| crystal | space group | system | functional | remark | result | experimental value |
|---|---|---|---|---|---|---|
| Aurivillius-phase calcium bismuth tantalate | #36 | Sn_Bi defect | DD-RSH-CAM | - | transition level (+/-) above Ev 2.96 eV; transition level (+/-) below Ec 2.04 eV | - |
| zinc gallium selenide | #111 | Se_Zn defect | r2SCAN with HSE06 band edges | - | number of unpaired electrons per defect of charge +2 0.00; number of unpaired electrons per defect of charge +1 1; number of unpaired electrons per defect of charge 0 0.00; number of unpaired electrons per defect of charge -1 1; number of unpaired electrons per defect of charge -2 0.00 | - |
| (110) La2OC2N4 surface | #15 | top layer N, then C | DFT (r2SCAN) | - | surface relaxation Δz of the outer N atoms (relative to the slab center, outward positive) -0.17 angstrom | - |
| GaS | R-3m | S vacancy | r2SCAN+rVV10 with HSE06 band edges | - | full width at half maximum of the emission band at 300 K for hole capture at charge -1 0.39 eV | - |
| (10-1) Sb3AsTe6 surface | #11 | top layer Te, then Sb | r2SCAN+rVV10 | - | surface relaxation Δz of the outer Te atoms (relative to the slab center, outward positive) -0.09 angstrom | - |
| (100) protactinium tetrachloride surface | #141 | top layer Cl, then PaCl2 | r2SCAN+rVV10 | - | surface relaxation Δz of the outer Cl atoms (relative to the slab center, outward positive) -0.22 angstrom | - |
| aluminum arsenide | - | phosphorus interstitial migration, q = -1 | RPA+ on r2SCAN's orbitals | - | barrier to long-range migration in 3D 1.02 eV | - |
| WxMo1−xS2 (x = 0.881) | #194 | random alloy | r2SCAN+rVV10 | - | V/N 18.1 Å3/atom | - |
| (001) Sc3S4 surface | #12 | top layer S, then Sc | DFT (r2SCAN) | - | surface relaxation Δz of the outer S atoms (relative to the slab center, outward positive) -0.02 angstrom | - |
| TaLi5O5 | #12 | - | DFT (r2SCAN) | - | formation energy from the elements -2.53 eV per atom | - |
| (010) RuMgLa2Sr2O8 surface | #2 | top layer a half layer of O, then SrLa, O, O, MgRuO2, O, O, SrLa, 2 O, SrLa, O, O, MgRuO2, O, O, SrLa, 2 O and SrLa | DFT (r2SCAN) | - | work function φ 2.64 eV | - |
| α-calcium hydride | - | Fe_Ca defect | hybrid DFT (HSE06) | further charges may be stable | transition level (4+/2+) above Ev 0.91 eV; transition level (4+/2+) below Ec 3.14 eV; double donor level (2+/+) above Ev 1.62 eV; double donor level (2+/+) below Ec 2.43 eV; donor level (+/0) above Ev 2.13 eV; donor level (+/0) below Ec 1.93 eV | - |
| BaGe2As2 | #105 | C_As defect | r2SCAN+rVV10 with HSE06 band edges | - | acceptor level (0/-) above Ev 0.01 eV; acceptor level (0/-) below Ec 0.69 eV | - |
| PdZnF6 | #148 | In_Zn defect | r2SCAN with HSE06 band edges | further charges may be stable | full width at half maximum of the emission band at 300 K for hole capture at charge 0 0.57 eV | - |
| Sc2Fe3Si5 | P4/mnc | (110) surface, ending in Sc over Si | DFT (r2SCAN) | - | work function φ 3.76 eV | - |
| (001) Cu2SrO3 surface | #65 | top layer a half layer of Sr, then Cu2O3 | DFT (r2SCAN) | - | surface relaxation Δz of the outer Sr atoms (relative to the slab center, outward positive) -0.27 angstrom | - |
| (110) orthorhombic SnTi3 surface | - | top layer Ti, then Sn | DFT (r2SCAN) | - | work function φ 4.08 eV | - |
| CdZnSe2 | Cm | interstitial Cd, in the growth that favours it most | r2SCAN+rVV10 with HSE06 band edges | further charges may be stable | E_form at the VBM (q = +2) -0.55 eV; E_form at the VBM (q = 0) 2.97 eV | - |
| hollandite Cr4KO8 | - | - | DFT (r2SCAN) | - | μ_Cr 1.94 Bohr magnetons | - |
| AgGaSiSe4 | I-4 | Al on Si's site, in the growth that favours it most | r2SCAN+rVV10 with HSE06 band edges | further charges may be stable | E_form at the VBM (q = -1) 1.18 eV | - |
| 3C-silicon carbide | - | Al_C defect | r2SCAN with HSE06 band edges | further charges may be stable | ZPL position for hole capture by a center of charge -1 1.97 eV; relaxation energy E_rel (hole capture, initial charge -1) 0.30 eV; mean phonon energy of the q → q + 1 hole-capture transition with q = -1 78 meV; lower limit on the Huang–Rhys factor for hole capture by a center of charge -1 3.8; crossing-point barrier for nonradiative multiphonon hole capture by the center in charge state -1 2.32 eV; luminescence peak if a centre of charge -1 captures a hole radiatively 1.67 eV | - |
| (11-1) Ta2Sr3O8 surface | #15 | top layer Sr (out of SrO), then O (out of SrO) and O | DFT (r2SCAN) | - | surface relaxation Δz of the outer Sr atoms (relative to the slab center, outward positive) -0.20 angstrom | - |
| cobalt antimony sulfide | #61 | O_S defect, growth conditions most conducive to defect formation | r2SCAN with HSE06 band edges | - | formation energy ΔEf with the Fermi level at the center of the bandgap 1.79 eV | - |
| zinc-blende ZnS | #216 | Eu_Zn defect | r2SCAN with HSE06 band edges | - | number of unpaired electrons per defect of charge +1 6; number of unpaired electrons per defect of charge 0 7 | - |
| BaMo6S8 | R-3 | dilute Cu solute | DFT (r2SCAN) | it replaces Ba; with a chemical potential of -4.17 eV for the replaced atom | enthalpy of solution from the pure element 1.45 eV | - |
| YxHo1−xN (x = 0.492) | #225 | random alloy | DFT (r2SCAN) | - | enthalpy of mixing 1.1 meV atom⁻¹; symmetric Margules parameter W 0.009 eV per shared site; density 8.12 g cm⁻³; excess volume relative to Vegard's law 0.0 % | - |
| wurtzite gallium arsenide | - | Zn_Ga defect | r2SCAN with HSE06 band edges | - | acceptor level (0/-) above Ev 0.04 eV; acceptor level (0/-) below Ec 1.31 eV | GaAs (F-43m): defect level above the valence band 0.03 eV (for Zn, acceptor, approximate); GaAs (zincblende, F-43m): defect level above the valence band 0.031 eV (for Zn, acceptor) |
| Al2Sr3As4 | #15 | H_i defect | r2SCAN+rVV10 with HSE06 band edges | - | transition level (+/-) above Ev 0.35 eV; transition level (+/-) below Ec 1.42 eV | - |
| LaSbS2Br2 | #14 | Zr_La defect, at (0.38, 0.62, 0.26) on a 4e lattice site | hybrid DFT (HSE06) | - | donor level (+/0) above Ev 2.11 eV; donor level (+/0) below Ec 0.88 eV; acceptor level (0/-) above Ev 2.75 eV; acceptor level (0/-) below Ec 0.24 eV | - |
| gallium nitride | - | Y_Ga defect | hybrid DFT (HSE06) | - | defect magnetic moment μ in the q = 0 state 0 Bohr magnetons | - |
| K6Na3AlSb4 | P63/mmc | (0001) surface, ending in half a plane of Sb over 3 K | r2SCAN+rVV10 | - | specific surface energy 0.56 J/m^2 | - |
| CaAs | #189 | C_As defect, at (0, 0, 0.29) on a 2e lattice site | r2SCAN+rVV10 with HSE06 band edges | further charges may be stable | donor level (+/0) above Ev 0.14 eV; donor level (+/0) below Ec 0.25 eV | - |